DFT results

formula, symmetry, system, method, remark, result
orthorhombic In3Ga, "Cmmm, no. 65", -3% equibiaxial strain in (100), PBEsol, doubtful, average Fermi velocity 11.17 10⁵ m/s; energy relative to the unstrained structure 9.698 meV atom⁻¹
rhombohedral PdCoOS, "R3m, no. 160", -, PBEsol, -, average Fermi velocity 2.855 10⁵ m/s
cubic Ca3Pb, "Pm-3m, no. 221", +0.8% uniaxial strain parallel to [001], AM05, -, average Fermi velocity 2.462 10⁵ m/s
rhombohedral HfVCSi, "R3m, no. 160", at 10 GPa, PBEsol, -, average Fermi velocity 2.904 10⁵ m/s; spin polarization P close to the Fermi level 1.23 %; largest single-site spin moment (m_max) 0.281 μ_B